We ran r²SCAN on Mn at an interstitial site in Zn4SeS3 (space group P-43m) (an ordered alloy) and found that its nearest-neighbour Mn–S distance, charge state +2 is 2.37 Å, its nearest-neighbour Mn–S distance, charge state +1 is 2.31 Å, its nearest-neighbour Mn–S distance, charge state 0 is 2.24 Å and its nearest-neighbour Mn–S distance, charge state -1 is 2.38 Å.